DFT results

According to harmonic transition-state theory on rev-vdW-DF2, Al(CH3)3* dissociation to Al(CH3)2* and CH3* on Al–Sc-terminated Al3Sc(111) with an adlayer of 16.4 Al atoms nm⁻² (simulation cell of 1.16 nm² in the surface plane) (remark: this method missed its lab check on clean surfaces' barriers; the surface itself rearranges; the layer rearranges into a lower form than its reference; an adsorbed state may be short-lived; only an estimate, as no saddle converged) has a log10(k_rev/s⁻¹) at 300 °C, per site at unit coverages of 9.3. At the harmonic transition-state theory on RPBE//rev-vdW-DF2 level, the SiClF3_ads → SiClF2_ads + F_ads step on the Ru/Si-terminated surface of CsCl-type RuSi(110) (remark: the saddle is mainly another motion than the bond's breaking) shows a log10(k_rev/s⁻¹) at 300 °C, per site at unit coverages of -1.2 and a log10 of the reactive uptake coefficient per gas-surface collision at T = 300 °C of -17.3. At the harmonic transition-state theory on rev-vdW-DF2 level, the conversion of adsorbed Mo(NH)Br3 to adsorbed Mo(HBr)NBr2 on Mo/N-terminated β-Mo2N(001) (remark: this method missed its lab check on barriers; a bond is so stretched that an adsorbate may be little more than its pieces; the program warned about an electronic state) shows a lg(k_rev/s⁻¹) at 300 °C of 8.1. According to harmonic transition-state theory on rev-vdW-DF2, the reaction SiH3SiH2* → SiH3* + SiH2* on Ru(10-15) (remark: this method missed its lab check on barriers; a lower path, on which other bonds change too, may exist) has a log10(k_rev/s⁻¹) at 300 °C, per site at unit coverages of 4.3.